First-principles data

Crystal; Space group; System; Functional; Result; experiment
trigonal calcium magnesium nitride (CaMg₂N₂); P3̄m1; temperature: 300; r2SCAN meta-GGA; lattice contribution to the c-axis thermal conductivity at room temperature from Boltzmann transport theory at the r2SCAN level 13.25 W/(m·K); -
cubic beryllium aluminum oxide (BeAl₂O₄); Fd3̄m; temperature: 300; r2SCAN meta-GGA; lattice contribution to the c-axis thermal conductivity at room temperature from Boltzmann transport theory at the r2SCAN level 35.06 W/(m·K); BeAl2O4 (olivine, Pnma): thermal conductivity = 0.23 W/(cm K) (single crystal)
orthorhombic MgSe₂; Pnnm; temperature: 300; r2SCAN meta-GGA; lattice contribution to the c-axis thermal conductivity at room temperature from Boltzmann transport theory at the r2SCAN level 8.85 W/(m·K); -
hexagonal ordered Mg₀.₂₅Zn₀.₇₅O; P6₃mc; temperature: 300; r2SCAN meta-GGA; lattice contribution to the c-axis thermal conductivity at room temperature from Boltzmann transport theory at the r2SCAN level 32.22 W/(m·K); -
monoclinic Pd₃As₂Se₄; C2/c; temperature: 300; r2SCAN+rVV10; lattice contribution to the c-axis thermal conductivity at room temperature from Boltzmann transport theory at the r2SCAN level 13.86 W/(m·K); -
NiAs-type magnesium selenide; P6₃/mmc; temperature: 300; r2SCAN meta-GGA; "lattice contribution to the c-axis thermal conductivity at room temperature from Boltzmann transport theory at the r2SCAN level 6.12 W/(m·K); r2SCAN gain in phonon thermal conductivity at room temperature with all elements monoisotopic 3.4 %"; -
AlSiS3; R-3; temperature: 300; r2SCAN+rVV10; lattice contribution to the c-axis thermal conductivity at room temperature from Boltzmann transport theory at the r2SCAN level 2.71 W/(m·K); -
rhombohedral ordered Ga₀.₅Al₀.₅Ge₂As; R3m; temperature: 300; r2SCAN+rVV10; lattice contribution to the c-axis thermal conductivity at room temperature from Boltzmann transport theory at the r2SCAN level 27.40 W/(m·K); -